{"compound": "Br-terminated Si(100)-(2×1), one Br per dimer atom", "system": "etch step (*Si)2(*SiBr)SiBr + H(g) → (*Si)(*SiBr)SiHBr + *Si• (H• breaking the Si-Si back bond), surface area of 1.18 nm² per cell", "method": "transition-state theory on HSE06-D3(BJ)//r2SCAN+rVV10", "remark": "this method missed its lab check on barriers; semilocal DFT tends to lower or remove radicals' barriers; the saddle may be that of another motion", "log10 of the rate of crossing the barrier in s⁻¹ (from the gas at 1 Torr, per free site, 25 °C)": 4.3, "log10 of the rate of crossing the barrier in s⁻¹ (from the gas at 1 Torr, per free site, 250 °C)": 4.7, "log10 of the rate of crossing the barrier in s⁻¹ (from the gas at 1 Torr, per free site, 600 °C)": 5.0}
{"compound": "β-phase Si₃N₄(0001) at coverages of 6.0 NH₂ nm⁻² and 6.0 NH nm⁻²", "system": "reaction Ta-N-H* + Si2Cl6 → Ta-N-Si(SiCl3)Cl2* + HCl (next cycle's ligand exchange; following N-H* + TaCl5 → N-TaCl4* + HCl and then N-TaCl4* + NH3 → N-TaCl3(NH2)* + HCl and then N-TaCl3(NH2)* + NH3 → N-TaCl2(NH2)2* + HCl and then N-TaCl2(NH2)2* + NH3 → N-TaCl(NH2)3* + HCl and then N-TaCl(NH2)3* + NH3 → N-Ta(NH2)4* + HCl; the grafted Ta is bonded to one NH of the surface; SiCl3 = trichlorosilyl), in-plane supercell area of 1.50 nm²", "method": "transition-state theory on r2SCAN+rVV10", "remark": "this method missed its lab check on barriers; a higher saddle may lie on the way", "log10 of the rate of crossing the barrier in s⁻¹ (from the gas at 1 Torr, per free site, 300 °C)": 2.4, "log10 of the rate of crossing the barrier in s⁻¹ (from the gas at 1 Torr, per free site, 400 °C)": 2.0, "log10 of the rate constant of crossing the barrier in s⁻¹ (from the adsorbed state, 100 °C)": -1.7, "log10 of the rate constant of crossing the barrier in s⁻¹ (from the adsorbed state, 200 °C)": 1.4, "log10 of the rate constant of crossing the barrier in s⁻¹ (from the adsorbed state, 300 °C)": 3.4, "log10 of the rate constant of crossing the barrier in s⁻¹ (from the adsorbed state, 400 °C)": 4.9}
{"compound": "silanol-terminated SiO₂(101) in the α-cristobalite structure, αOH = 4.9 OH/nm² (single silanols only)", "system": "reaction O-SiH2(NEt2)* + O3 → O-SiH2(NEtCHMe-OOOH)* (oxidant's insertion; following O-H* + SiH2(NEt2)2 → O-SiH2(NEt2)* + HNEt2; the grafted Si is bonded to one O of the surface), A = 1.63 nm² per surface cell", "method": "transition-state theory on r2SCAN+rVV10", "remark": "not checked against measurements; one determinant describes ozone poorly; other bonds change too", "log10 of the rate of crossing the barrier in s⁻¹ (from the gas at 1 Torr, per free site, 300 °C)": 4.3, "log10 of the rate of crossing the barrier in s⁻¹ (from the gas at 1 Torr, per free site, 400 °C)": 3.9}
{"compound": "(111) surface of germanium with every outermost atom terminated by a single hydrogen atom", "system": "etch step (*Ge)3GeH + N2O(g) → (*Ge)2GeH-O-*Ge + N2(g) (N2O inserting O into the Ge-Ge back bond), simulation cell of 1.25 nm²", "method": "transition-state theory on rev-vdW-DF2//r2SCAN+rVV10", "remark": "r2SCAN+rVV10 missed its lab check on barriers; a lower path may exist", "log10 of the rate of crossing the barrier in s⁻¹ (from the gas at 1 Torr, per free site, 25 °C)": -26.1, "log10 of the rate of crossing the barrier in s⁻¹ (from the gas at 1 Torr, per free site, 250 °C)": -13.3, "log10 of the rate of crossing the barrier in s⁻¹ (from the gas at 1 Torr, per free site, 600 °C)": -6.3, "log10 of the rate constant of crossing the barrier in s⁻¹ (from the adsorbed state, 25 °C)": -18.9}
{"compound": "hydroxyl-terminated α-Al₂O₃(0001), 15.3 bridging OH per nm²", "system": "reaction CoCp(CO)2 → Co(C5H5)(CO)* + CO (neutral ligand's displacement), A = 1.37 nm² per surface cell", "method": "transition-state theory on RPBE//r2SCAN+rVV10", "remark": "not checked against measurements; a spin crossing wasn't calculated; a structure isn't fully relaxed; its electronic state is in doubt", "log10 of the rate of crossing the barrier in s⁻¹ (from the gas at 1 Torr, per free site, 100 °C)": -31.1, "log10 of the rate of crossing the barrier in s⁻¹ (from the gas at 1 Torr, per free site, 200 °C)": -24.3, "log10 of the rate of crossing the barrier in s⁻¹ (from the gas at 1 Torr, per free site, 300 °C)": -19.8, "log10 of the rate of crossing the barrier in s⁻¹ (from the gas at 1 Torr, per free site, 400 °C)": -16.7}
{"compound": "bare p(2×2)-reconstructed Si₀.₅Ge₀.₅(100) with buckled dimers", "system": "etch step CH3Cl(g) → CH3 (on 1 Ge) + Cl (on 1 Si) (CH3Cl breaking its C-Cl bond), simulation cell of 1.22 nm²", "method": "transition-state theory on RPBE//r2SCAN+rVV10", "remark": "not checked against measurements; one random arrangement of the alloy", "log10 of the rate of crossing the barrier in s⁻¹ (from the gas at 1 Torr, per free site, 600 °C)": 0.4}